{"compound": "c-boron nitride", "system": "vanadium-on-boron substitution, charge 0, spin 1, about Td symmetry, nucleus: B with 4 N at 1.56 Å, 3.61 Å from the atom with the most spin, mean of 6 alike", "method": "HSE06", "remark": "in a test radical the isotropic part was over 25% off the all-electron value", "principal ¹¹B hyperfine value (smallest in size) [MHz]": -0.45, "principal ¹¹B hyperfine value (middle in size) [MHz]": -0.46, "principal ¹¹B hyperfine value (largest in size) [MHz]": 1.26, "core-polarization part of the isotropic ¹¹B hyperfine coupling [MHz]": 0.01}